{"compound": "a-SiO2 surface, OH coverage 4.1 nm⁻²", "system": "reaction O-H* + O-SiMe2(NMe2)* → (O)2SiMe2* + HNMe2 (later ligand exchange; following O-H* + SiMe2(NMe2)2 → O-SiMe2(NMe2)* + HNMe2; the grafted Si is bonded to one O of the surface), 1.45 nm² cell", "method": "r²SCAN+rVV10", "remark": "one patch of a glass that a learned potential made", "zero-point correction to the activation barrier [eV]": 0.04, "ZPE(separated products) − ZPE(initial state) [eV]": 0.04}
{"compound": "HfF4(100) facet", "system": "ligand transfer F* + SiCl4 → Cl* + SiFCl3, which hands Cl to a top Hf atom (originally bonded to 6 F), 1.52 nm² cell", "method": "r²SCAN+rVV10", "ΔZPE of activation from the adsorbed state [eV]": -0.01, "ΔZPE of the transition state relative to the separated reactants [eV]": 0.02, "zero-point energy change upon adsorption prior to reaction [eV]": 0.03, "ZPVE correction to ΔE_rxn (separated products relative to separated reactants) [eV]": 0.01}
{"compound": "Si(111), with one F on each top Si atom", "system": "etch step (*Si)3Si• + SF4(g) → (*Si)3SiF + SF3(g) (the dangling bond taking F from SF4), 1.15 nm² cell", "method": "r²SCAN+rVV10", "ΔZPE of activation from the adsorbed state [eV]": -0.03, "ΔZPE of the transition state relative to the separated reactants [eV]": -0.02, "zero-point energy change upon adsorption prior to reaction [eV]": 0.01, "ZPVE correction to ΔE_rxn (separated products relative to separated reactants) [eV]": -0.04}
{"compound": "clean Ge(001)-(2×1) surface", "system": "reaction As (second layer) + Ge (top layer) → As (top layer) + Ge (second layer) (direct exchange between the top two layers; the two bonded atoms swap places directly, with no adatom or vacancy to help), 2.56 nm² cell", "method": "r²SCAN+rVV10", "zero-point correction to the activation barrier [eV]": -0.02, "change in zero-point energy on reaction [eV]": 0.01}
{"compound": "β-Si3N4(10-10) terminated with 4.5 NH2 and 4.5 NH groups per nm²", "system": "reaction N-H* + Hf(NMe2)4 → N-Hf(NMe2)3* + HNMe2 (first ligand exchange), 1.32 nm² cell", "method": "r²SCAN+rVV10", "zero-point vibrational energy (ZPVE) correction to the barrier height, measured from the adsorbed state [eV]": -0.09, "ZPE(TS) − ZPE(separated reactants) [eV]": -0.10, "ZPE shift of the initial-state adsorption energy (before reaction) [eV]": -0.01, "ZPE(separated products) − ZPE(separated reactants) [eV]": -0.01}
{"compound": "InF3(01-12) facet", "system": "ligand transfer F* + Hhfac → hfac* + HF, which hands hfac to a top In atom (originally bonded to 6 F), 1.17 nm² cell", "method": "r²SCAN+rVV10", "ΔZPE of activation from the adsorbed state [eV]": -0.03, "ΔZPE of the transition state relative to the separated reactants [eV]": -0.06, "zero-point energy change upon adsorption prior to reaction [eV]": -0.03}
{"compound": "otherwise H-covered 4H-SiC(000-1)", "system": "reaction H2(g) + Cl* → H* + HCl(g) (exchange with a surface group; the two bonds swap partners) at a surface C atom, a neighbouring C bears H, 0.98 nm² cell", "method": "r²SCAN+rVV10", "zero-point vibrational energy (ZPVE) correction to the barrier height, measured from the adsorbed state [eV]": -0.02, "ZPE(TS) − ZPE(separated reactants) [eV]": 0.04, "ZPE shift of the initial-state adsorption energy (before reaction) [eV]": 0.05, "ZPE(separated products) − ZPE(separated reactants) [eV]": 0.16}
{"compound": "hydroxylated anatase TiO2(001), with 4.7 terminal OH per nm²", "system": "reaction O-Ti(OiPr)3* + H2O → O-Ti(OH)(OiPr)2* + iPrOH (co-reactant's ligand exchange; following O-H* + Ti(OiPr)4 → O-Ti(OiPr)3* + iPrOH; the grafted Ti is bonded to one O and one OH of the surface), 1.28 nm² cell", "method": "r²SCAN+rVV10", "remark": "other bonds change too; the saddle covers only a later part of the step", "zero-point vibrational energy (ZPVE) correction to the barrier height, measured from the adsorbed state [eV]": -0.09, "ZPE(TS) − ZPE(separated reactants) [eV]": 0.02}
{"compound": "otherwise clean Si(001)-2×1 with one Ge atom substituted at the nearest equivalent top-layer site that is not bonded to the site", "system": "reaction SiH2* → SiH* + H* (decomposition of an adsorbed fragment; the group's H moves to a surface Si atom that is two bonds from its site) bridging the two atoms of one dimer (Si and Si), 2.36 nm² cell", "method": "r²SCAN+rVV10", "zero-point correction to the activation barrier [eV]": -0.10}
{"compound": "Al(111) with 3.6 H per nm² on its terrace", "system": "etch step *AlH + *H → AlH2(g) (the Al is an adatom, and takes H from the terrace), 1.10 nm² cell", "method": "r²SCAN+rVV10", "zero-point energy correction to the activation barrier, measured from the initial state of the path [eV]": -0.08}
{"compound": "fluorinated β-Ga2O3(010) with 11.6 F/nm²", "system": "ligand transfer F* + CCl4 → Cl* + CFCl3, which hands Cl to a top Ga atom (originally bonded to 3 F and 2 O), 1.37 nm² cell", "method": "r²SCAN+rVV10", "remark": "the saddle may be that of another motion; the surface is metastable, as it has a lower form", "ΔZPE of activation from the adsorbed state [eV]": 0.00, "ΔZPE of the transition state relative to the separated reactants [eV]": 0.02}
{"compound": "surface-fluorinated α-Al2O3(0001), 15.3 F nm⁻²", "system": "ligand transfer F* + Si(CH3)4 → CH3* + SiF(CH3)3, which hands CH3 to a top Al atom (originally bonded to 3 O and 3 F), 1.37 nm² cell", "method": "r²SCAN+rVV10", "ΔZPE of activation from the adsorbed state [eV]": -0.05, "ΔZPE of the transition state relative to the separated reactants [eV]": -0.05, "zero-point energy change upon adsorption prior to reaction [eV]": 0}
{"compound": "AlN(10-10) surface with one NH2 bonded to each topmost Al atom and one H to each topmost N atom", "system": "reaction NH2* + H2S → SH* + NH3 (surface group's replacement), 0.93 nm² cell", "method": "r²SCAN+rVV10", "zero-point correction to the activation barrier (from an intermediate) [eV]": 0.03, "ΔZPE (separated reactants → transition state) [eV]": 0.16, "ZPE(adsorbed pre-reaction complex) − ZPE(separated reactants) [eV]": 0.05, "ZPE contribution to ΔE_rxn (separated products relative to separated reactants) [eV]": 0.07}
{"compound": "clean AlN(10-10)", "system": "reaction Ge (adatom) + Al (top layer) → Ge (top layer) + Al (adatom) (an adatom's exchange into the top layer), 1.23 nm² cell", "method": "r²SCAN+rVV10", "zero-point correction to the activation barrier [eV]": -0.04, "change in zero-point energy on reaction [eV]": -0.03}
{"compound": "clean Cu2O(111)", "system": "ligand transfer O* + Hacac → O-H* + acac*, which hands acac to a top Cu atom (originally bonded to 1 O), 1.24 nm² cell", "method": "r²SCAN+rVV10", "ΔZPE of activation from the adsorbed state [eV]": -0.12, "ΔZPE of the transition state relative to the separated reactants [eV]": -0.12, "zero-point energy change upon adsorption prior to reaction [eV]": 0, "difference in zero-point vibrational energy between the product and the separated reactants [eV]": -0.06}
{"compound": "unpassivated Pt(111) surface", "system": "reaction SiMe3(NMe2) → SiMe3* + NMe2* (dissociative adsorption), 1.07 nm² cell", "method": "r²SCAN+rVV10", "remark": "its electronic state is in doubt", "zero-point vibrational energy (ZPVE) correction to the barrier height, measured from the adsorbed state [eV]": -0.04, "ZPE(TS) − ZPE(separated reactants) [eV]": -0.05, "ZPE shift of the initial-state adsorption energy (before reaction) [eV]": -0.02, "zero-point vibrational contribution to the energy of reaction, with the separated reactants as the zero of energy and the product as the final state [eV]": -0.05}
{"compound": "unpassivated Ru(0001) surface", "system": "reaction SiMe3* → SiMe2* + Me* (further dissociation; following SiMe3(NMe2) → SiMe3* + NMe2*; the grafted Si is bonded to three Ru of the surface), 1.01 nm² cell", "method": "r²SCAN+rVV10", "zero-point correction to the activation barrier [eV]": -0.01, "change in zero-point energy on reaction [eV]": -0.02}
{"compound": "unpassivated W(110) surface", "system": "reaction AlMe2* → AlMe* + Me* (further dissociation; following AlMe3 → AlMe2* + Me*; the grafted Al is bonded to four W of the surface), 1.13 nm² cell", "method": "r²SCAN+rVV10", "zero-point correction to the activation barrier, from the start of the path [eV]": -0.01, "change in zero-point energy on reaction [eV]": 0.00}
{"compound": "fluorine-covered germanium (111) surface", "system": "reaction H2(g) + F* → H* + HF(g) (exchange with a surface group; the two bonds swap partners) at a surface Ge atom, 1.25 nm² cell", "method": "r²SCAN+rVV10", "zero-point vibrational energy (ZPVE) correction to the barrier height, measured from the adsorbed state [eV]": 0.03, "ZPE(TS) − ZPE(separated reactants) [eV]": 0.08, "ZPE shift of the initial-state adsorption energy (before reaction) [eV]": 0.04, "ZPE(separated products) − ZPE(separated reactants) [eV]": 0.12}
{"compound": "hydroxylated monoclinic HfO2(-111) with 2.3 terminal and 2.3 bridging OH/nm²", "system": "reaction (O)2Hf(NEtMe)2* + H2O → (O)2Hf(NEtMe)(OH)* + HNEtMe (co-reactant's ligand exchange; following O-H* + Hf(NEtMe)4 → O-Hf(NEtMe)3* + HNEtMe and then O-H* + O-Hf(NEtMe)3* → (O)2Hf(NEtMe)2* + HNEtMe; the grafted Hf is bonded to three O of the surface), 1.31 nm² cell", "method": "r²SCAN+rVV10", "zero-point vibrational energy (ZPVE) correction to the barrier height, measured from the adsorbed state [eV]": -0.11, "ZPE(TS) − ZPE(separated reactants) [eV]": -0.02, "ZPE shift of the initial-state adsorption energy (before reaction) [eV]": 0.10, "ZPE(separated products) − ZPE(separated reactants) [eV]": 0.11}